DFT results

Calculations on InSbO4 (indium antimonate) [P-4m2] with PBEsol yield a volume of 11.4 Å^3/atom.